Calculations on Hg2AgAlTe4 in I-42m with DFT (PBEsol) yield a single-crystal elastic constant C44 of 22.36 GPa, a Poisson's ratio from the Hill-averaged bulk and shear moduli of 0.345, a v_L (polycrystal) of 3.143 km/s, a S-wave velocity of the polycrystalline material of 1.530 km/s and a Debye temperature from elastic wave velocities of 160.9 K. With DFT (PBEsol), we obtain for ordered In0.75Al0.25Bi in P-4m2 a single-crystal elastic constant C44 of 19.62 GPa, a Poisson's ratio from the Hill-averaged bulk and shear moduli of 0.323, a v_L (polycrystal) of 2.884 km/s, a S-wave velocity of the polycrystalline material of 1.474 km/s and a Debye temperature from elastic wave velocities of 148.4 K. Calculations on YMoSi in P4/nmm with HSE06 hybrid DFT yield a single-crystal elastic constant C44 of 84.49 GPa and a maximum atom-resolved spin moment of 0.196 μB. With r2SCAN+D3(BJ), we obtain for VHfS3Se in P3m1 a single-crystal elastic constant C44 of 14.43 GPa and a maximum atom-resolved spin moment of 1.292 μB. Calculations on Be2CuScTe4 (beryllium copper scandium telluride) in I-42m with PET-OMat-S (machine-learned potential) yield a single-crystal elastic constant C44 of 15.86 GPa, a Poisson's ratio from the Hill-averaged bulk and shear moduli of 0.355, a v_L (polycrystal) of 3.762 km/s, a S-wave velocity of the polycrystalline material of 1.783 km/s and a Debye temperature from elastic wave velocities of 199.8 K. Calculations on MgPt6Si (magnesium platinum silicide) in P4/mmm with MACE-MPA-0 (machine-learned potential) yield a single-crystal elastic constant C44 of 92.87 GPa, a Poisson's ratio from the Hill-averaged bulk and shear moduli of 0.355, a v_L (polycrystal) of 4.216 km/s, a S-wave velocity of the polycrystalline material of 1.997 km/s and a Debye temperature from elastic wave velocities of 270.6 K. Calculations on Sr4N2HBr in R-3m with PET-OMAD-S+D3(BJ) (machine-learned potential) yield a single-crystal elastic constant C44 of 28.70 GPa, a Poisson's ratio from the Hill-averaged bulk and shear moduli of 0.218, a v_L (polycrystal) of 4.347 km/s, a S-wave velocity of the polycrystalline material of 2.610 km/s and a Debye temperature from elastic wave velocities of 314.0 K. With DFT (PBEsol), we obtain for CaTaNO2 in P4mm a single-crystal elastic constant C44 of 60.32 GPa, a Poisson's ratio from the Hill-averaged bulk and shear moduli of 0.296, a v_L (polycrystal) of 5.472 km/s, a S-wave velocity of the polycrystalline material of 2.946 km/s and a Debye temperature from elastic wave velocities of 416.6 K. Calculations on the Ag-Mg-Sn compound AgMgSn in I4mm with HSE06 hybrid DFT (remark: doubtful: it relaxed to a cell whose proportions differ from the given one's by over 8%) yield a single-crystal elastic constant C44 of -3.94 GPa. Calculations on the Hf-Au-Ag compound HfAuAg in I4mm with PET-OMat-S (machine-learned potential) yield a single-crystal elastic constant C44 of 53.62 GPa and a Poisson's ratio from the Hill-averaged bulk and shear moduli of 0.399. Calculations on In2Ga4As3Sb3 in P3m1 with DFT (PBEsol) yield a single-crystal elastic constant C44 of 26.23 GPa, a Poisson's ratio from the Hill-averaged bulk and shear moduli of 0.270, a Vickers hardness H_V from an empirical formula of 4.470 GPa, a v_L (polycrystal) of 4.120 km/s, a S-wave velocity of the polycrystalline material of 2.312 km/s and a Debye temperature from elastic wave velocities of 253.9 K. Calculations on the Ru-Rh-Pt compound RuRhPt2 in P4/mmm with PET-OMAD-S (machine-learned potential) yield a single-crystal elastic constant C44 of 178.3 GPa, a Poisson's ratio from the Hill-averaged bulk and shear moduli of 0.284, a v_L (polycrystal) of 5.285 km/s, a S-wave velocity of the polycrystalline material of 2.903 km/s and a Debye temperature from elastic wave velocities of 398.4 K.